Calculated properties

Calculations on F4OV2 [C2/c, No. 15] with PBEsol yield an atomic volume of 12 Å³/atom.